{"compound": "FeTiTe", "space_group": "F-43m", "method": "r²SCAN", "incompressibility [GPa]": 157}
{"compound": "Co4Al", "space_group": "I4/m", "method": "r²SCAN", "incompressibility [GPa]": 183}